First-principles data

With DFT-LDA, we obtain for TaWS2Se2 (space group P3m1) (-3% biaxial strain in the (0001) plane) a density of states within about 0.2 eV of the Fermi energy of 0.460 states/eV per atom.